- amorphous SiO2 with 4.1×10¹⁴ OH/cm², HfCl4 adsorbed on a full inhibitor layer of methanesulfonic acid (bound by MeSO3H + OH* → CH3SO3* + H2O; 3.4 per nm²), less one molecule per cell,, 1.45 nm² cell: r²SCAN+rVV10 (remark: not checked against measurements; one patch of a glass that a learned potential made; the slab has a lower form) molecular adsorption energy (negative if bound) -1.24 eV
- TiN(100) (clean surface), HfCl4 adsorbed on a full inhibitor layer of butanal (bound by butanal → C4H7O* + ½ H2; 5.6 per nm²), 1.78 nm² cell: optB88-vdW//r²SCAN+rVV10 (remark: not checked against measurements) molecular adsorption energy (negative if bound) -0.58 eV
- amorphous HfO2 with 6.7 OH per nm², HfCl4 adsorbed on a full inhibitor layer of benzenethiol (bound by PhSH + OH* → C6H5S* + H2O; 4.2 per nm²), 1.19 nm² cell: rev-vdW-DF2//r²SCAN+rVV10 (remark: not checked against measurements; includes a rearrangement of the surface; one patch of a glass that a learned potential made) molecular adsorption energy (negative if bound) -0.30 eV
- bare (0001) face of ruthenium, tricarbonyl(2,3-dimethylbutadiene)ruthenium adsorbed on a full inhibitor layer of (dimethylamino)trimethylsilane (bound by SiMe3(NMe2) → SiC5H14N* + ½ H2; 1.9 per nm²), less one molecule per cell,, 1.57 nm² cell: r²SCAN+rVV10 (remark: not checked against measurements) molecular adsorption energy (negative if bound) -4.21 eV
- Cl/Si(100)-(2×1) at one Cl per dimer atom, Mo(CO)6 adsorbed, 1.18 nm² cell: rev-vdW-DF2//r²SCAN+rVV10 (remark: not checked against measurements) molecular adsorption energy (negative if bound) -0.27 eV
- bare (110) face of tungsten, butyl(dimethylamino)dimethylsilane adsorbed, 1.13 nm² cell: RPBE//r²SCAN+rVV10 (remark: not checked against measurements; crowded by its periodic images) molecular adsorption energy (negative if bound) 0.74 eV
- bare Cu(111), methoxo(methyl)bis(methylcyclopentadienyl)hafnium adsorbed on a full inhibitor layer of acetylacetone (enol) (bound by Hacac → C5H7O2* + ½ H2; 2.7 per nm²), 1.48 nm² cell: r²SCAN+rVV10 (remark: not checked against measurements; the inhibitors move aside, over an unknown barrier) molecular adsorption energy (negative if bound) -0.68 eV
- β-phase Si3N4(0001) covered by 6.0 OH and 6.0 NH per nm², Hf(NO3)4 adsorbed, 1.50 nm² cell: HSE06-D3(BJ)//r²SCAN+rVV10 (remark: not checked against measurements; includes a surface proton's move; the slab has a lower form) molecular adsorption energy (negative if bound) -1.69 eV
- amorphous Al2O3 (7.2 OH/nm²) after the reaction Mo(C6H6)2 → Mo(C6H6)* + C6H6, H2 adsorbed, 1.11 nm² cell: rev-vdW-DF2//r²SCAN+rVV10 (remark: not checked against measurements; one patch of a glass that a learned potential made; the precursor's own reaction is doubtful; the slab has a lower form) molecular adsorption energy (negative if bound) -0.30 eV
- bare (110) face of molybdenum, Mo(CO)6 adsorbed on a full inhibitor layer of butylphosphonic acid (bound by BuPO3H2 → PC4H10O3* + ½ H2; 5.9 per nm²), less one molecule per cell,, 1.54 nm² cell: rev-vdW-DF2//r²SCAN+rVV10 (remark: not checked against measurements; the reference layer relaxed to a lower form) molecular adsorption energy (negative if bound) -0.35 eV
- amorphous Ta2O5 with 4.7×10¹⁴ OH/cm², tricarbonyl(1,3-cyclohexadiene)ruthenium adsorbed, 1.27 nm² cell: rev-vdW-DF2//r²SCAN+rVV10 (remark: not checked against measurements; one patch of a glass that a learned potential made; the slab has a lower form) molecular adsorption energy (negative if bound) -0.94 eV